Relaxed structures from a DFT study of Al(acac)(CH3) adsorbed on Al/Cu-terminated η2-CuAl(001) (axes b < c < a)

They can include metastable forms and reference structures, such as a clean host or a free molecule. Learned potentials proposed many of the starting structures, and made any amorphous part.

A slab (Al61C6Cu55H10O2), relaxed in rev-vdW-DF2 with the first 80 atoms held:
134
Lattice="11.861 0 0 -5.7262 10.3872 0 0 0 30" pbc="T T F"
Al 3.222 1.439 6
Cu 5.719 1.651 6.026
Al -0.295 3.516 6
Cu 2.202 3.728 6.026
Al 8.048 5.594 6
Cu -1.315 5.806 6.026
Al 4.531 7.671 6
Cu 7.028 7.883 6.026
Al 1.013 9.749 6
Cu 3.511 9.961 6.026
Al 8.217 1.863 6.053
Al 4.699 3.94 6.053
Al 1.182 6.018 6.053
Al -2.335 8.095 6.053
Al 6.008 10.173 6.053
Cu 1.074 1.818 7.314
Cu 9.417 3.895 7.314
Cu 5.9 5.973 7.314
Cu 2.382 8.05 7.314
Cu -1.135 10.128 7.314
Cu 10.333 1.429 7.399
Cu 6.815 3.507 7.399
Cu 3.298 5.584 7.399
Cu -0.219 7.662 7.399
Cu -3.737 9.739 7.399
Al 5.745 1.694 8.638
Al 2.228 3.772 8.638
Al -1.29 5.849 8.638
Al 7.054 7.926 8.638
Al 3.536 10.004 8.638
Al 2.954 0.985 8.86
Al -0.563 3.063 8.86
Al 7.78 5.14 8.86
Al 4.263 7.217 8.86
Al 0.745 9.295 8.86
Al 0.163 0.276 9.083
Al 8.507 2.353 9.083
Al 4.989 4.431 9.083
Al 1.472 6.508 9.083
Al -2.046 8.586 9.083
Cu 7.436 0.541 10.321
Cu 3.919 2.618 10.321
Cu 0.401 4.696 10.321
Cu -3.116 6.773 10.321
Cu 5.227 8.851 10.321
Cu 4.834 0.152 10.406
Cu 1.317 2.229 10.406
Cu -2.201 4.307 10.406
Cu 6.143 6.384 10.406
Cu 2.625 8.462 10.406
Al 9.552 0.107 11.668
Cu 0.189 0.319 11.694
Al 2.686 0.531 11.72
Al 6.035 2.185 11.668
Cu 8.532 2.397 11.694
Al -0.832 2.608 11.72
Al 2.517 4.262 11.668
Cu 5.015 4.474 11.694
Al 7.512 4.686 11.72
Al -1 6.34 11.668
Cu 1.497 6.551 11.694
Al 3.995 6.763 11.72
Al -4.518 8.417 11.668
Cu -2.02 8.629 11.694
Al 0.477 8.841 11.72
Cu 7.404 0.486 12.982
Cu 3.886 2.564 12.982
Cu 0.369 4.641 12.982
Cu -3.148 6.718 12.982
Cu 5.195 8.796 12.982
Cu 4.802 0.097 13.067
Cu 1.284 2.175 13.067
Cu -2.233 4.252 13.067
Cu 6.111 6.33 13.067
Cu 2.593 8.407 13.067
Al 0.214 0.362 14.305
Al 8.557 2.44 14.305
Al 5.04 4.517 14.305
Al 1.523 6.595 14.305
Al -1.995 8.672 14.305
Al 5.81 1.748 14.542
Al -1.238 5.917 14.528
Al 7.093 7.992 14.529
Al 3.578 10.077 14.542
Al 2.224 3.824 14.568
Al 2.971 1.012 14.721
Al 4.297 7.258 14.716
Al 0.791 9.324 14.735
Al -0.553 3.137 14.768
Al 7.804 5.185 14.764
Cu 4.162 3.008 16.023
Cu 3.247 5.444 16.019
Cu -3.823 9.597 16.04
Cu 10.274 1.305 16.084
Cu 6.674 3.395 16.121
Cu -0.315 7.527 16.07
Cu 7.686 1.012 16.208
Cu -2.868 7.207 16.181
Cu 5.502 9.317 16.183
Cu 0.715 5.135 16.256
Al 0.641 1.042 17.138
Al 8.942 3.09 17.093
Al 1.907 7.245 17.063
Al -1.622 9.338 17.129
Cu 3.037 1.125 17.197
Cu 4.343 7.399 17.173
Cu 0.827 9.469 17.218
Cu -0.393 3.236 17.285
Cu 7.829 5.278 17.27
Al -1.52 5.458 17.297
Al 6.769 7.459 17.259
Al 3.303 9.643 17.309
Al 5.543 1.381 17.457
Al 5.235 5.019 17.518
Al 2.214 3.521 17.564
O 3.211 3.62 19.189
O 5.362 1.817 19.275
C 4.349 4.577 19.382
Al 3.49 1.801 19.459
H 2.93 6.216 19.53
H 7.943 1.837 20.019
C 6.019 2.77 20.064
C 5.494 4.007 20.144
C 3.759 5.775 20.107
H 4.517 6.561 20.25
C 7.23 2.25 20.755
H 6.025 4.723 20.78
H 3.365 5.476 21.095
C 2.941 1.108 21.203
H 3.173 0.036 21.302
H 7.731 3.044 21.324
H 1.858 1.228 21.358
H 6.97 1.426 21.44
H 3.455 1.643 22.018

A slab (Al61C6Cu55H10O2), relaxed in rev-vdW-DF2 with the first 80 atoms held:
134
Lattice="11.861 0 0 -5.7262 10.3872 0 0 0 30" pbc="T T F"
Al 3.222 1.439 6
Cu 5.719 1.651 6.026
Al -0.295 3.516 6
Cu 2.202 3.728 6.026
Al 8.048 5.594 6
Cu -1.315 5.806 6.026
Al 4.531 7.671 6
Cu 7.028 7.883 6.026
Al 1.013 9.749 6
Cu 3.511 9.961 6.026
Al 8.217 1.863 6.053
Al 4.699 3.94 6.053
Al 1.182 6.018 6.053
Al -2.335 8.095 6.053
Al 6.008 10.173 6.053
Cu 1.074 1.818 7.314
Cu 9.417 3.895 7.314
Cu 5.9 5.973 7.314
Cu 2.382 8.05 7.314
Cu -1.135 10.128 7.314
Cu 10.333 1.429 7.399
Cu 6.815 3.507 7.399
Cu 3.298 5.584 7.399
Cu -0.219 7.662 7.399
Cu -3.737 9.739 7.399
Al 5.745 1.694 8.638
Al 2.228 3.772 8.638
Al -1.29 5.849 8.638
Al 7.054 7.926 8.638
Al 3.536 10.004 8.638
Al 2.954 0.985 8.86
Al -0.563 3.063 8.86
Al 7.78 5.14 8.86
Al 4.263 7.217 8.86
Al 0.745 9.295 8.86
Al 0.163 0.276 9.083
Al 8.507 2.353 9.083
Al 4.989 4.431 9.083
Al 1.472 6.508 9.083
Al -2.046 8.586 9.083
Cu 7.436 0.541 10.321
Cu 3.919 2.618 10.321
Cu 0.401 4.696 10.321
Cu -3.116 6.773 10.321
Cu 5.227 8.851 10.321
Cu 4.834 0.152 10.406
Cu 1.317 2.229 10.406
Cu -2.201 4.307 10.406
Cu 6.143 6.384 10.406
Cu 2.625 8.462 10.406
Al 9.552 0.107 11.668
Cu 0.189 0.319 11.694
Al 2.686 0.531 11.72
Al 6.035 2.185 11.668
Cu 8.532 2.397 11.694
Al -0.832 2.608 11.72
Al 2.517 4.262 11.668
Cu 5.015 4.474 11.694
Al 7.512 4.686 11.72
Al -1 6.34 11.668
Cu 1.497 6.551 11.694
Al 3.995 6.763 11.72
Al -4.518 8.417 11.668
Cu -2.02 8.629 11.694
Al 0.477 8.841 11.72
Cu 7.404 0.486 12.982
Cu 3.886 2.564 12.982
Cu 0.369 4.641 12.982
Cu -3.148 6.718 12.982
Cu 5.195 8.796 12.982
Cu 4.802 0.097 13.067
Cu 1.284 2.175 13.067
Cu -2.233 4.252 13.067
Cu 6.111 6.33 13.067
Cu 2.593 8.407 13.067
Al 0.214 0.362 14.305
Al 8.557 2.44 14.305
Al 5.04 4.517 14.305
Al 1.523 6.595 14.305
Al -1.995 8.672 14.305
Al 5.753 1.758 14.539
Al 2.26 3.85 14.547
Al -1.246 5.915 14.532
Al 7.083 8.014 14.524
Al 3.569 9.992 14.603
Al 2.953 1.035 14.739
Al -0.538 3.118 14.703
Al 0.745 9.309 14.693
Al 7.812 5.212 14.822
Al 4.341 7.253 14.773
Cu 7.654 0.948 16.013
Cu 10.287 1.295 15.972
Cu 6.758 3.353 16.055
Cu 3.218 5.482 16.088
Cu -0.318 7.522 16.072
Cu -3.811 9.585 16.072
Cu 4.193 3.061 16.165
Cu 0.686 5.183 16.21
Cu -2.887 7.165 16.208
Cu 5.468 9.334 16.265
Al 0.605 1.004 17.093
Al 5.397 5.165 17.138
Al 1.931 7.348 17.1
Al -1.605 9.33 17.116
Cu 3.065 1.144 17.228
Al 9.011 2.914 17.238
Cu -0.402 3.224 17.167
Cu 0.823 9.491 17.162
Al 2.042 3.4 17.322
Al -1.557 5.391 17.286
Cu 4.335 7.465 17.299
Al 6.813 7.522 17.321
Al 5.563 1.385 17.433
Cu 7.835 5.171 17.435
Al 3.314 9.959 17.634
O 8.683 2.279 18.94
O 6.049 1.999 19.144
Al 7.265 3.431 19.288
C 8.846 0.863 19.356
H 10.971 1.139 19.692
C 6.372 0.919 20.009
C 7.625 0.419 20.069
H 4.353 0.215 20.18
C 10.08 0.805 20.248
H 4.532 10.16 20.59
C 5.208 0.476 20.827
H 2.041 9.964 20.753
H 9.968 1.456 21.133
C 7.096 4.191 21.086
H 6.182 4.798 21.176
H 7.95 4.846 21.316
H -0.259 9.993 21.444
H 4.87 1.295 21.485
H 7.058 3.396 21.849

A slab (Al61C6Cu55H10O2), relaxed in rev-vdW-DF2 with the first 80 atoms held:
134
Lattice="11.861 0 0 -5.7262 10.3872 0 0 0 30" pbc="T T F"
Al 3.222 1.439 6
Cu 5.719 1.651 6.026
Al -0.295 3.516 6
Cu 2.202 3.728 6.026
Al 8.048 5.594 6
Cu -1.315 5.806 6.026
Al 4.531 7.671 6
Cu 7.028 7.883 6.026
Al 1.013 9.749 6
Cu 3.511 9.961 6.026
Al 8.217 1.863 6.053
Al 4.699 3.94 6.053
Al 1.182 6.018 6.053
Al -2.335 8.095 6.053
Al 6.008 10.173 6.053
Cu 1.074 1.818 7.314
Cu 9.417 3.895 7.314
Cu 5.9 5.973 7.314
Cu 2.382 8.05 7.314
Cu -1.135 10.128 7.314
Cu 10.333 1.429 7.399
Cu 6.815 3.507 7.399
Cu 3.298 5.584 7.399
Cu -0.219 7.662 7.399
Cu -3.737 9.739 7.399
Al 5.745 1.694 8.638
Al 2.228 3.772 8.638
Al -1.29 5.849 8.638
Al 7.054 7.926 8.638
Al 3.536 10.004 8.638
Al 2.954 0.985 8.86
Al -0.563 3.063 8.86
Al 7.78 5.14 8.86
Al 4.263 7.217 8.86
Al 0.745 9.295 8.86
Al 0.163 0.276 9.083
Al 8.507 2.353 9.083
Al 4.989 4.431 9.083
Al 1.472 6.508 9.083
Al -2.046 8.586 9.083
Cu 7.436 0.541 10.321
Cu 3.919 2.618 10.321
Cu 0.401 4.696 10.321
Cu -3.116 6.773 10.321
Cu 5.227 8.851 10.321
Cu 4.834 0.152 10.406
Cu 1.317 2.229 10.406
Cu -2.201 4.307 10.406
Cu 6.143 6.384 10.406
Cu 2.625 8.462 10.406
Al 9.552 0.107 11.668
Cu 0.189 0.319 11.694
Al 2.686 0.531 11.72
Al 6.035 2.185 11.668
Cu 8.532 2.397 11.694
Al -0.832 2.608 11.72
Al 2.517 4.262 11.668
Cu 5.015 4.474 11.694
Al 7.512 4.686 11.72
Al -1 6.34 11.668
Cu 1.497 6.551 11.694
Al 3.995 6.763 11.72
Al -4.518 8.417 11.668
Cu -2.02 8.629 11.694
Al 0.477 8.841 11.72
Cu 7.404 0.486 12.982
Cu 3.886 2.564 12.982
Cu 0.369 4.641 12.982
Cu -3.148 6.718 12.982
Cu 5.195 8.796 12.982
Cu 4.802 0.097 13.067
Cu 1.284 2.175 13.067
Cu -2.233 4.252 13.067
Cu 6.111 6.33 13.067
Cu 2.593 8.407 13.067
Al 0.214 0.362 14.305
Al 8.557 2.44 14.305
Al 5.04 4.517 14.305
Al 1.523 6.595 14.305
Al -1.995 8.672 14.305
Al 5.79 1.772 14.509
Al 2.269 3.837 14.515
Al -1.255 5.897 14.55
Al 7.103 7.993 14.519
Al 3.584 10.092 14.507
Al 2.991 1 14.717
Al 7.779 5.197 14.749
Al 0.78 9.341 14.728
Al -0.549 3.132 14.788
Al 4.31 7.31 14.861
Cu 3.214 5.455 15.993
Cu -0.293 7.515 16.041
Cu 7.698 0.999 16.147
Cu 10.266 1.293 16.087
Cu 4.176 3.03 16.128
Cu 6.731 3.37 16.069
Cu -3.83 9.582 16.072
Cu 0.688 5.106 16.168
Cu -2.877 7.192 16.18
Cu 5.476 9.271 16.212
Al 8.949 3.089 17.113
Al -1.616 9.255 17.123
Al 0.602 1.004 17.156
Cu 3.07 1.08 17.197
Al 5.326 5.07 17.215
Cu 0.839 9.456 17.203
Al 3.273 9.596 17.217
Al 5.515 1.294 17.262
Cu -0.429 3.257 17.339
Cu 7.837 5.28 17.267
Al 1.849 7.19 17.264
Al 6.773 7.491 17.292
Al 2.101 3.327 17.375
Al -1.519 5.494 17.359
Cu 4.284 7.338 17.499
O 1.765 6.588 19.001
O 2.255 3.954 19.132
Al 0.746 5.064 19.234
C 3.206 6.81 19.325
H 4.274 2.309 19.707
C 3.471 4.301 19.738
C 3.878 5.596 19.792
H 2.784 8.845 19.95
H 4.814 5.779 20.33
C 3.266 7.936 20.342
C 4.144 3.153 20.407
H 4.311 8.178 20.585
H 5.125 3.445 20.804
C -0.066 4.973 21.014
H 3.519 2.78 21.237
H -0.599 4.021 21.163
H -0.789 5.788 21.173
H 2.741 7.653 21.274
H 0.713 5.058 21.791

A slab (Al61C6Cu55H10O2), relaxed in rev-vdW-DF2 with the first 80 atoms held:
134
Lattice="11.861 0 0 -5.7262 10.3872 0 0 0 30" pbc="T T F"
Al 3.222 1.439 6
Cu 5.719 1.651 6.026
Al -0.295 3.516 6
Cu 2.202 3.728 6.026
Al 8.048 5.594 6
Cu -1.315 5.806 6.026
Al 4.531 7.671 6
Cu 7.028 7.883 6.026
Al 1.013 9.749 6
Cu 3.511 9.961 6.026
Al 8.217 1.863 6.053
Al 4.699 3.94 6.053
Al 1.182 6.018 6.053
Al -2.335 8.095 6.053
Al 6.008 10.173 6.053
Cu 1.074 1.818 7.314
Cu 9.417 3.895 7.314
Cu 5.9 5.973 7.314
Cu 2.382 8.05 7.314
Cu -1.135 10.128 7.314
Cu 10.333 1.429 7.399
Cu 6.815 3.507 7.399
Cu 3.298 5.584 7.399
Cu -0.219 7.662 7.399
Cu -3.737 9.739 7.399
Al 5.745 1.694 8.638
Al 2.228 3.772 8.638
Al -1.29 5.849 8.638
Al 7.054 7.926 8.638
Al 3.536 10.004 8.638
Al 2.954 0.985 8.86
Al -0.563 3.063 8.86
Al 7.78 5.14 8.86
Al 4.263 7.217 8.86
Al 0.745 9.295 8.86
Al 0.163 0.276 9.083
Al 8.507 2.353 9.083
Al 4.989 4.431 9.083
Al 1.472 6.508 9.083
Al -2.046 8.586 9.083
Cu 7.436 0.541 10.321
Cu 3.919 2.618 10.321
Cu 0.401 4.696 10.321
Cu -3.116 6.773 10.321
Cu 5.227 8.851 10.321
Cu 4.834 0.152 10.406
Cu 1.317 2.229 10.406
Cu -2.201 4.307 10.406
Cu 6.143 6.384 10.406
Cu 2.625 8.462 10.406
Al 9.552 0.107 11.668
Cu 0.189 0.319 11.694
Al 2.686 0.531 11.72
Al 6.035 2.185 11.668
Cu 8.532 2.397 11.694
Al -0.832 2.608 11.72
Al 2.517 4.262 11.668
Cu 5.015 4.474 11.694
Al 7.512 4.686 11.72
Al -1 6.34 11.668
Cu 1.497 6.551 11.694
Al 3.995 6.763 11.72
Al -4.518 8.417 11.668
Cu -2.02 8.629 11.694
Al 0.477 8.841 11.72
Cu 7.404 0.486 12.982
Cu 3.886 2.564 12.982
Cu 0.369 4.641 12.982
Cu -3.148 6.718 12.982
Cu 5.195 8.796 12.982
Cu 4.802 0.097 13.067
Cu 1.284 2.175 13.067
Cu -2.233 4.252 13.067
Cu 6.111 6.33 13.067
Cu 2.593 8.407 13.067
Al 0.214 0.362 14.305
Al 8.557 2.44 14.305
Al 5.04 4.517 14.305
Al 1.523 6.595 14.305
Al -1.995 8.672 14.305
Al 2.218 3.841 14.544
Al -1.241 5.922 14.534
Al 7.088 7.989 14.532
Al 3.578 10.083 14.54
Al 5.816 1.715 14.551
Al 2.966 1.003 14.726
Al 4.299 7.271 14.744
Al -0.562 3.13 14.756
Al 7.808 5.194 14.751
Al 0.802 9.323 14.754
Cu 4.143 2.978 15.95
Cu 6.701 3.395 16.038
Cu 3.243 5.445 16.026
Cu -3.824 9.589 16.04
Cu 10.281 1.293 16.093
Cu -0.319 7.541 16.083
Cu 7.681 1.019 16.235
Cu 0.696 5.154 16.234
Cu -2.877 7.208 16.192
Cu 5.493 9.288 16.196
Al 0.656 1.045 17.123
Al 8.95 3.089 17.08
Al 1.889 7.244 17.102
Al -1.626 9.351 17.146
Cu 3.043 1.126 17.221
Cu 4.331 7.346 17.24
Cu -0.385 3.241 17.258
Cu 7.822 5.261 17.256
Al -1.527 5.459 17.303
Al 6.751 7.431 17.269
Cu 0.806 9.511 17.256
Al 3.298 9.62 17.306
Al 5.502 1.485 17.498
Al 2.228 3.556 17.477
Al 5.225 4.915 17.487
O 3.127 3.516 19.14
C 4.578 3.925 19.217
C 5.525 2.73 19.399
H 6.572 3.057 19.355
Al 2.676 1.746 19.596
C 5.316 1.643 20.264
H 4.026 5.727 20.297
H 0.257 2.202 20.384
C 4.666 4.841 20.436
H 7.423 1.183 20.466
H 0.593 10.157 20.535
O 4.117 1.226 20.564
H 5.702 5.19 20.576
H 0.681 0.502 20.671
C 1.07 1.533 20.706
C 6.446 0.828 20.815
H 4.347 4.322 21.358
H 1.301 1.762 21.76
H 6.413 0.881 21.915

A slab (Al61C6Cu55H10O2), relaxed in rev-vdW-DF2 with the first 80 atoms held:
134
Lattice="11.861 0 0 -5.7262 10.3872 0 0 0 30" pbc="T T F"
Al 3.222 1.439 6
Cu 5.719 1.651 6.026
Al -0.295 3.516 6
Cu 2.202 3.728 6.026
Al 8.048 5.594 6
Cu -1.315 5.806 6.026
Al 4.531 7.671 6
Cu 7.028 7.883 6.026
Al 1.013 9.749 6
Cu 3.511 9.961 6.026
Al 8.217 1.863 6.053
Al 4.699 3.94 6.053
Al 1.182 6.018 6.053
Al -2.335 8.095 6.053
Al 6.008 10.173 6.053
Cu 1.074 1.818 7.314
Cu 9.417 3.895 7.314
Cu 5.9 5.973 7.314
Cu 2.382 8.05 7.314
Cu -1.135 10.128 7.314
Cu 10.333 1.429 7.399
Cu 6.815 3.507 7.399
Cu 3.298 5.584 7.399
Cu -0.219 7.662 7.399
Cu -3.737 9.739 7.399
Al 5.745 1.694 8.638
Al 2.228 3.772 8.638
Al -1.29 5.849 8.638
Al 7.054 7.926 8.638
Al 3.536 10.004 8.638
Al 2.954 0.985 8.86
Al -0.563 3.063 8.86
Al 7.78 5.14 8.86
Al 4.263 7.217 8.86
Al 0.745 9.295 8.86
Al 0.163 0.276 9.083
Al 8.507 2.353 9.083
Al 4.989 4.431 9.083
Al 1.472 6.508 9.083
Al -2.046 8.586 9.083
Cu 7.436 0.541 10.321
Cu 3.919 2.618 10.321
Cu 0.401 4.696 10.321
Cu -3.116 6.773 10.321
Cu 5.227 8.851 10.321
Cu 4.834 0.152 10.406
Cu 1.317 2.229 10.406
Cu -2.201 4.307 10.406
Cu 6.143 6.384 10.406
Cu 2.625 8.462 10.406
Al 9.552 0.107 11.668
Cu 0.189 0.319 11.694
Al 2.686 0.531 11.72
Al 6.035 2.185 11.668
Cu 8.532 2.397 11.694
Al -0.832 2.608 11.72
Al 2.517 4.262 11.668
Cu 5.015 4.474 11.694
Al 7.512 4.686 11.72
Al -1 6.34 11.668
Cu 1.497 6.551 11.694
Al 3.995 6.763 11.72
Al -4.518 8.417 11.668
Cu -2.02 8.629 11.694
Al 0.477 8.841 11.72
Cu 7.404 0.486 12.982
Cu 3.886 2.564 12.982
Cu 0.369 4.641 12.982
Cu -3.148 6.718 12.982
Cu 5.195 8.796 12.982
Cu 4.802 0.097 13.067
Cu 1.284 2.175 13.067
Cu -2.233 4.252 13.067
Cu 6.111 6.33 13.067
Cu 2.593 8.407 13.067
Al 0.214 0.362 14.305
Al 8.557 2.44 14.305
Al 5.04 4.517 14.305
Al 1.523 6.595 14.305
Al -1.995 8.672 14.305
Al 5.772 1.762 14.524
Al 2.266 3.829 14.524
Al -1.241 5.917 14.535
Al 7.124 7.995 14.511
Al 3.564 10.078 14.504
Al -0.533 3.108 14.714
Al 7.806 5.176 14.741
Al 4.293 7.217 14.699
Al 2.964 1.023 14.778
Al 0.758 9.37 14.812
Cu 10.242 1.306 15.975
Cu 5.473 9.217 16.017
Cu 7.698 0.942 16.116
Cu 6.744 3.336 16.069
Cu 3.202 5.413 16.063
Cu -0.288 7.537 16.1
Cu -3.887 9.614 16.134
Cu 4.13 3.013 16.186
Cu 0.66 5.132 16.186
Cu -2.853 7.205 16.163
Al 5.404 5.076 17.127
Al 1.912 7.235 17.149
Al -1.632 9.293 17.134
Cu -0.531 3.184 17.183
Al 1.885 3.246 17.241
Cu 7.864 5.27 17.226
Al -1.556 5.396 17.249
Cu 4.38 7.288 17.171
Cu 2.941 1.083 17.315
Al 5.471 1.29 17.301
Al 6.814 7.521 17.258
Al 3.45 9.55 17.305
Al 8.849 2.941 17.359
Cu 0.914 9.508 17.419
Al 0.246 0.751 17.586
O 3.844 10.214 18.966
O 8.563 2.287 19.11
C 10.906 0.369 19.349
Al 7.878 0.545 19.291
H 5.935 8.768 19.783
C 10.722 1.68 20.013
C 9.678 2.536 19.951
H -2.546 4.645 20.103
C 5.813 9.738 20.29
H -5.052 10.083 20.611
H -0.322 1.979 20.677
C 9.518 3.778 20.757
C 7.154 0.336 21.098
H 6.198 0.871 21.211
H 5.189 9.577 21.187
H 1.24 9.663 21.327
H 8.653 3.682 21.434
H -1.444 3.984 21.352
H 7.857 0.727 21.852
